DFT results

Calculations on Al1 As2 Ga3 P2 (space group Pm, No. 6) with DFT-PBEsol yield a mean distance from P to its 4 nearest neighbours of 2.368 Å.
With DFT-PBE, we obtain for Al2 As1 P1 (space group P21/m, No. 11) a mean distance from P to its 4 nearest neighbours of 2.401 Å and a mean distance from As to its 4 nearest neighbours of 2.466 Å.
With DFT-PBEsol, we obtain for As3 Be2 P1 Si2 (space group Pm, No. 6) a mean distance from P to its 4 nearest neighbours of 2.313 Å and a mean distance from As to its 4 nearest neighbours of 2.281 Å.
With DFT-PBE, we obtain for Al3 In3 P2 Sb4 (space group Cm, No. 8) a mean distance from P to its 4 nearest neighbours of 2.555 Å.
Calculations on Ga1 In5 P6 (space group Pm, No. 6) with DFT (LDA) yield a mean distance from P to its 4 nearest neighbours of 2.496 Å.
With DFT-PBE, we obtain for As3 Ge2 P1 Zn2 (space group C2, No. 5) a mean distance from P to its 4 nearest neighbours of 2.382 Å and a mean distance from As to its 4 nearest neighbours of 2.475 Å.
With DFT (LDA), we obtain for As1 P3 Pd2 (space group P1, No. 1) a mean distance from P to its 4 nearest neighbours of 2.284 Å.
Calculations on Al3 P2 Sb1 (space group Cc, No. 9) with DFT-PBE yield a mean distance from P to its 4 nearest neighbours of 2.407 Å and a mean distance from Sb to its 4 nearest neighbours of 2.652 Å.
With DFT (LDA), we obtain for Al2 As2 Ga3 P3 (space group Cm, No. 8) a mean distance from P to its 4 nearest neighbours of 2.353 Å and a mean distance from As to its 4 nearest neighbours of 2.423 Å.
Calculations on SbPO4 (antimony phosphate) (space group P21/m, No. 11) with PBE+D3(BJ) yield a mean distance from P to its 4 nearest neighbours of 1.551 Å.
Calculations on As4 Ga10 N5 P1 (space group Pm, No. 6) with DFT-PBE yield a mean distance from P to its 4 nearest neighbours of 2.331 Å and a mean distance from N to its 4 nearest neighbours of 2.107 Å.
Calculations on As2 In6 N1 P1 Sb2 (space group Cm, No. 8) with DFT-r2SCAN yield a mean distance from P to its 4 nearest neighbours of 2.600 Å and a mean distance from N to its 4 nearest neighbours of 2.292 Å.